First-principles data

Task: estimate the r2SCAN-D4//ωB97X-D3(BJ) result for the gas-phase ion-pair formation e⁻ + TeCl(NCO) → Te(NCO)⁺ + Cl⁻ + e⁻ (remark: not checked against measurements).
Answer: thermochemical threshold energy at 0 K 7.62 eV

Q: What does r2SCAN on HSE06 geometries give for interstitial Si in 3C-SiC (space group F-43m) (3C polytype, charge +1, spin 1/2, about Cs symmetry, nucleus: Si with 4 C at 1.85 to 1.97 Å and 1 Si at 2.48 Å, 2.48 Å from the atom with the most spin, mean of 2 alike) (remark: this charge is never the stable one; the state is in doubt)?
A: The net spin on the atom (in its Voronoi cell) is 0.037 electrons.

Q: What does rev-vdW-DF2//PBE0-D3(BJ) give for the gas-phase reaction Al(N(CH3)2)2(dmap) → Al(CH3N(CH2)CH2CH(CH3)O)(N(CH3)2) + HN(CH3)2 (dmap: 1-dimethylamino-2-propoxide) (remark: the same calculation in ωB97M-V missed its lab check on main-group barriers; the saddle lies below the separated products)?
A: The activation enthalpy at 298 K (one step) is 152.5 kJ/mol.

Q: What does r2SCAN ΔSCF give for the O vacancy complexed with C substituting for Si (VO–CSi) in quartz (silicon(IV) oxide) (space group P3₂21) (charge -2, atom: O with 1 C at 1.45 Å and 1 Si at 1.61 Å, 1.3 Å from the defect) (remark: such values missed their lab check)?
A: The core-level O 1s binding-energy shift (relative to the perfect crystal) is -2.52 eV, the initial-state part of the O 1s shift (relative to the perfect crystal) is -1.95 eV and the final-state (screening) part of the O 1s shift (relative to the perfect crystal) is -0.57 eV.

Task: estimate the r2SCAN+rVV10 result for one CO2 molecule in SiBCN (amorphous, 8 at% H, model formula Si₂₈B₂₄N₅₄C₈H₁₀) (at one cell's lowest site, centred 3.12 Å from the nearest atom of the undisturbed glass, closest contact O to H 2.53 Å) (remark: not checked against measurements; the glass is a bond-switching model; for the intact gas, which may also react with the glass).
Answer: solution energy (from the free gas, negative if bound) -0.62 eV and zero-point correction to the solution energy 0.02 eV

Q: What does transition-state theory on optB88-vdW//r2SCAN+rVV10 give for the reaction HfCp(NMe2)3 → C11H22HfN3* + H* (by C-H scission; HfCp(NMe2)3 = (cyclopentadienyl)tris(dimethylamido)hafnium) at a full inhibitor layer of HCOOH (bound by HCOOH → CHO2* + ½ H2; 7.6 per nm²), less one molecule per cell, on clean Ru(0001) (1.57 nm² cell, gas at 10 Pa) (remark: not checked against measurements; an unconfirmed saddle; the inhibitors move aside, over an unknown barrier; with estimated vibrations)?
A: The Arrhenius activation energy of the reaction from the adsorbed state (250 °C) is 0.83 eV, the log10 of the rate constant of the reaction from the adsorbed state in s⁻¹ (250 °C) is 0.3 and the log10 of the reaction probability per collision (250 °C) is -8.3.

Q: What does r2SCAN on r2SCAN+rVV10 geometries give for the reaction Ti-O + H2O → Ti-OH + H-O of one molecule with one Ti-O bond in amorphous-phase TiO₂ (at one 2.02 Å bond picked as typical, with the attacked Ti bonded to 6 O, and the leaving O to 3 Ti at angles of 101° and 138° to the bond) (remark: the same calculation in r2SCAN+rVV10 missed its lab check on reaction energies; a learned potential made the glass; other bonds change too; the search is unsure in glasses with a metal; the attacked bond doesn't fully break)?
A: The reaction energy (from the free gas and the empty glass, negative if favourable) is 1.00 eV.

Task: estimate the LAK on r2SCAN geometries result for InP (F-43m) at a substitutional Se doping level of 6.1×10²⁰ cm⁻³ (P-site dopant fraction x = 3.12%) (periodic array of neutral dopants, at the undoped r2SCAN+rVV10 lattice, no spin-orbit coupling) (remark: the same calculation in HSE06 missed its lab check; the sampled k-points may miss some valleys).
Answer: Fermi level above the valence band edge 2.410 eV, rise of the absorption edge 0.884 eV, optical effective mass of the electrons 0.299 m_e and unscreened plasma energy 1.68 eV

Q: What does r2SCAN give for tantalum(III) nitride (TaN) (space group P-6m2) (WC-type structure, in shear on (10-11) along [-12-10], other stresses relaxed)?
A: The shear modulus (at small strain) is 239 GPa.

Q: What does r2SCAN+rVV10 give for a freestanding Hf₀.₅Zr₀.₅O₂ membrane with (110) faces and 2 cation layers, derived from the tetragonal P42/nmc polymorph (indexed on a 3.6 × 3.6 × 5.2 Å cell, Hf and Zr in alternate planes, with 2 × (O replaced by 2 F) on each face per 26 Å² cell) (remark: not checked against measurements)?
A: The energy of the crystal that it was cut from relative to the bulk monoclinic (P21/c) phase is 94.9 meV per cation.

Q: What does ωB97M-V//ωB97X-D3(BJ) give for the gas-phase ion-pair formation e⁻ + CH2(SiMe3)2 → (CH3)3SiCHSi(CH3)3⁺ (rearranged) + H⁻ + e⁻ (parent molecule: bis(trimethylsilyl)methane) (remark: not checked against measurements)?
A: The thermochemical threshold energy at 0 K is 9.40 eV.

Q: What does r2SCAN + Boltzmann transport with a constant mean free path give for SrZn2Ge2 (space group I4/mmm) (r2SCAN structure) (remark: this method missed its lab check; the bands' parts of the mean Hall coefficient nearly cancel, so unequal scattering could change even its sign)?
A: The apparent carrier density from the size of the mean Hall coefficient at 295 K is 1.57 ×10²² cm⁻³ and the Hall mobility at 295 K per nm of mean free path is 1.32 cm²/(V s).

Task: estimate the rev-vdW-DF2 result for the band of the Si-H stretch of SiH2 bonded to Cl and Ge (2 modes per cell) at the reacting site after the step SiH2Cl2(g) → SiH2Cl* + Cl* (at neighbouring atoms of two dimers in one row (bare Ge and bare Ge)) on otherwise H-covered Si(001)-2×1 (2.4 nm² cell) (remark: not checked against measurements; the product may have lower forms).
Answer: infrared intensity (per cell, field normal to the surface) 19 km/mol

Q: What does ωB97M-V//ωB97X-D3(BJ) give for the gas-phase dissociation IrCl3Br⁺ → IrCl2Br + Cl⁺ (remark: not checked against measurements)?
A: The dissociation energy at 0 K is 5.80 eV.

Task: estimate the HSE06 on r2SCAN geometries result for an O vacancy holding one H (charge 0; as H on metal; the missing O was bonded to 2 In and 2 Zn; nearest metals Zn at 1.9 Å, Zn at 2.1 Å, In at 2.1 Å, In at 2.3 Å and In at 3.7 Å) in In-Ga-Zn oxide (amorphous, 5:1:6 metal atomic ratio) (remark: not checked against measurements; a learned potential made the glass; this form is never the stable one in HSE06).
Answer: standard deviation of the whole ESR pattern from In, Ga and H hyperfine splittings 239.9 mT, standard deviation of the whole ESR pattern from In, Ga and H hyperfine splittings (without the nucleus that adds most) 128.2 mT and participation ratio of the spin (as a share of a cell of about 160 atoms) 0.063

Task: estimate the RPBE on rescaled rev-vdW-DF2 geometries result for a single O_Si defect 0.5 Å beneath the Si-terminated t-WSi₂(112) surface (O relaxes off the site) (remark: the same calculation in rev-vdW-DF2 missed its lab check on pure metals).
Answer: substitution energy (O taken from gaseous H2O minus H2, Si returned to solid Si) 0.30 eV and segregation energy (from the like site 4.4 Å deep, negative if this site is favored) -3.49 eV

Q: What does B3LYP-D4/C-PCM with no outer waters give for aqueous-phase [MoO₂(O₂)(H₂O)₂] (roughly trigonal prismatic, singlet, ligand bound by 2 O; ligand, in any protonation state: peroxide)?
A: The O-H bond length of the most positive H is 0.974 Å, the zero-point energy is 166.3 kJ/mol and the coordination number of Mo is 6.

Task: estimate the RPBE//rev-vdW-DF2 result for MoO₂Br₂(a) + AlH₃(a) → AlH₃Br(a) + MoO₂Br(a) on a Mo(110) surface (remark: this method puts whole depositions too far uphill; a bond is so stretched that an adsorbate may be little more than its pieces).
Answer: reaction energy (each species adsorbed separately) 0.04 eV

Task: estimate the ωB97M-V//ωB97X-D3(BJ) result for gaseous SeH(NHMe) (name: hydrido(methylamido)selenium).
Answer: change in the cation's energy on relaxing from the neutral's geometry -1.07 eV

Q: What does HSE06 give for Sn on Zn's site in wurtzite ZnO (space group P63mc) (in its lowest form at each charge) (remark: not checked against measurements)?
A: The transition level above valence band (+2/+1) is 1.98 eV, the pressure coefficient of the transition level's height above the valence band (+2/+1) is 5 meV/GPa and the pressure coefficient of the transition level's depth below the conduction band (+2/+1) is 11 meV/GPa.

Q: What does HSE06 give for O-site vacancy in a low-density amorphous InGaZnO₄ model (5.24 g/cm³) (168-atom sample no. 3) (remark: a learned potential made the glass; not checked against measurements; the RPA puts such levels lower in energy; corrected for the glass's own relaxation)?
A: The transition level below conduction band (+2/0, between each charge's most stable site) is -0.16 eV.

Task: estimate the LAK result for the scandium tin boride Sc₃SnB (space group Pm-3m) (r2SCAN structure).
Answer: ballistic conductance per area (across the (001) plane) 0.126 ×10¹⁵ S/m², ballistic conductance per area (across the (110) plane) 0.124 ×10¹⁵ S/m² and ballistic conductance per area (across the (111) plane) 0.129 ×10¹⁵ S/m²

Q: What does ωB97X-D3(BJ) give for the gas-phase ligand exchange Co(acac)2 + BH3 → CoH(acac) + BH2OC(CH3)(CHC(CH3)(O)) (acac: acetylacetonate)?
A: The reaction entropy at 298 K and 1 bar is 35.3 J/(mol K) and the zero-point contribution to the reaction enthalpy is 9.0 kJ/mol.

Task: estimate the rev-vdW-DF2 result for one copper atom incorporated on the nickel sublattice of NiSi at 1.7 Å below the Ni/Si-terminated (111) face (axes b < a < c).
Answer: height of Cu above the clean surface's top atoms -1.68 Å, displacement of Cu from the lattice site 0.05 Å, distance from Cu to the nearest Si 2.31 Å, distance from Cu to the nearest Ni 2.64 Å, Bader charge of Cu -0.26 e and largest displacement of a host atom 0.15 Å

Task: estimate the r2SCAN-D4//ωB97X-D3(BJ) result for the reaction CdI₂(g) + e⁻ → CdI(g) + I⁻(g) (remark: not checked against measurements).
Answer: thermochemical threshold energy at 0 K -0.17 eV

Q: What does HSE06 (relaxed in HSE06) give for interstitial hydrogen in amorphous indium gallium zinc oxide (In:Ga:Zn = 4:1:1) (174-atom sample no. 1) (remark: a learned potential made the glass; the activation energy is too high, to judge by measurements)?
A: The long-range migration barrier from the deepest site (charge +1) is 1.60 eV.

Task: estimate the r2SCAN ΔSCF result for a Ga atom (neighbours O at 1.82, 1.85 and 1.87 Å; H at 1.59 Å; nearest metal Zn at 3.03 Å; 1.59 Å from the defect) at an O vacancy holding one H (charge -1; as H on metal; the missing O was bonded to 1 In, 1 Ga and 2 Zn; nearest metals In at 1.9 Å, Ga at 1.9 Å, Zn at 2.4 Å, Zn at 2.4 Å and Zn at 3.4 Å) in amorphous In-Ga-Zn oxide (In:Ga:Zn = 2:1:3) (remark: not checked against measurements; a learned potential made the glass; it may ionize in a larger cell; metals trap two of the electrons, and in HSE06 such forms are almost never as stable as charge +1; without the cell's charged background, about 0.2 eV higher per unit of positive charge).
Answer: core-level Ga 2p binding-energy shift (relative to its element's mean in the defect-free film) 0.14 eV

Task: estimate the r2SCAN on r2SCAN+rVV10 geometries result for a C atom (bonded to 3 H and C) of intact adsorbed EtSH on TiN(100) (clean surface) (coverage 0.86 per nm²).
Answer: Bader charge of C (ground state) 0.03 e

Q: What does ωB97M-V//r2SCAN+rVV10 give for the reaction OH* + Hthd → thd* + H2O (Hthd = 2,2,6,6-tetramethyl-3,5-heptanedione (enol)) on amorphous Al2O3 with 7.2 OH per nm² (2.22 nm² cell) (remark: r2SCAN+rVV10 missed its lab check on barriers; one patch of a glass that a learned potential made; the slab has a lower form)?
A: The activation barrier (from the adsorbed state) is 0.56 eV and the transition-state energy (relative to the separated reactants) is -1.03 eV.

Task: estimate the r2SCAN on r2SCAN+rVV10 geometries result for one H2O molecule in hydrogenated amorphous silicon carbonitride (SiCN:H) with 39% H (modelled as Si36N22C28H54) (at one cell's bottleneck, centred 2 Å from the nearest atom of the undisturbed glass, closest contact H to H 1.92 Å) (remark: not checked against measurements; the glass is a bond-switching model; for the intact gas, which may also react with the glass).
Answer: barrier to permeation (highest point of the easiest path through the glass, relative to the free gas) -0.03 eV and barrier to diffusion (highest point of the easiest path through the glass, relative to the lowest site) 0.29 eV

Q: What does ωB97M-V//ωB97X-D3(BJ) give for gaseous LaH(NHMe)2 (name: hydridobis(methylamido)lanthanum)?
A: The La 6s share of the extra electron's orbital in the relaxed anion is 38 %, the La 5d share of the extra electron's orbital in the relaxed anion is 22 %, the share of the extra electron's orbital in the relaxed anion that lies outside the free atoms' occupied shells is 36 % and the root-mean-square radius of the extra electron's orbital in the relaxed anion is 3.4 Å.

Q: What does r2SCAN give for an O atom (bonded to 3 In; 3.77 Å from the defect) at an O vacancy (charge 0; the missing O was bonded to 4 In; nearest metals In at 1.7 Å, In at 2.2 Å, In at 2.3 Å, In at 2.6 Å and Zn at 3.1 Å) in amorphous In-Zn oxide (In:Zn = 1:1) (remark: not checked against measurements; a learned potential made the glass; includes a lasting rearrangement of the glass; with the core hole its sign may differ)?
A: The initial-state O 1s binding-energy shift (relative to its element's mean in the defect-free film) is -0.19 eV and the initial-state O 1s binding-energy shift (relative to the same atom without the defect) is -0.14 eV.